Simulation summary

At the r2SCAN meta-GGA level, Li2PdAu (P4/mmm) shows a phonon-limited resistivity at 300 K of 4 μΩ cm.

At the r2SCAN meta-GGA level, AlNi2Si (P4/mmm) shows a phonon-limited resistivity at 300 K of 7 μΩ cm.

As measured, CW (P-6m2) has a resistivity of 19 μΩ cm. According to DFT (PBEsol), δ-CW has a phonon-limited resistivity at 300 K of 11 μΩ cm.

At the DFT (PBEsol) level, I2Lu2P (P-3m1) shows a phonon-limited resistivity at 300 K of 27 μΩ cm.

At the DFT (PBEsol) level, AcLa4 (R-3m) shows a phonon-limited resistivity at 300 K of 91 μΩ cm.

According to DFT (PBEsol), Al5W (P6322) has a phonon-limited resistivity at 300 K of 11 μΩ cm.

At the DFT (PBEsol) level, Au5Sn (R32) shows a phonon-limited resistivity at 300 K of 13 μΩ cm.

Measurements on PdSi (Pnma) find a resistivity of 20 μΩ cm. At the r2SCAN meta-GGA level, MnP-type PdSi (Pnma) shows a phonon-limited resistivity at 300 K of 15 μΩ cm.

At the r2SCAN meta-GGA level, SbTeTh2 (Fm-3m) shows a phonon-limited resistivity at 300 K of 23 μΩ cm.

At the r2SCAN meta-GGA level, Mg3N2Zr (P-3m1) shows a phonon-limited resistivity at 300 K of 12 μΩ cm.

According to DFT (PBEsol), Ga2ISr2 (R-3m) has a phonon-limited resistivity at 300 K of 78 μΩ cm.

According to DFT (PBEsol), CuLi2Si (F-43m) has a phonon-limited resistivity at 300 K of 6 μΩ cm.

At the DFT (PBEsol) level, La2Cu2Cl (P-6m2) shows a phonon-limited resistivity at 300 K of 120 μΩ cm.

According to DFT (PBEsol), RbSb2Zn2 (I4/mmm) has a phonon-limited resistivity at 300 K of 37 μΩ cm.

According to DFT (PBEsol), Li5Si (P6/mmm) has a phonon-limited resistivity at 300 K of 31 μΩ cm.

According to r2SCAN meta-GGA, LiPd5Se (P4/mmm) has a phonon-limited resistivity at 300 K of 16 μΩ cm.